Task: estimate the r²SCAN result for the Pt_Si defect in pyrochlore-type indium pyrosilicate (1 of 8 replaced).
Answer: calculated widest gap in the density of states around E_F 2.423 eV and calculated highest occupied to lowest unoccupied eigenvalue gap 2.423 eV

Q: What does r2SCAN+D3(BJ)-ATM give for Si substituting for Zn in stannite Cu2ZnGeSe4 (I-42m) (1 in 4)?
A: The calculated highest occupied to lowest unoccupied eigenvalue gap is 0.000 eV.

Q: What does PET-OMat-S (machine-learned potential) give for the V_As⁰ defect in U₂AsN₂ (P3̄m1, #164) (relative to the pure elements, supercell of 30 atoms)?
A: The ΔE_f is 3.04 eV.

Task: estimate the DFT-LDA result for the (110) surface plane of trivanadium tetrasulfide (V₃S₄) (C2/m, #12) (6.1 Å thick layer) (remark: not the ground state).
Answer: magnetic moment 0.23 μ_B/atom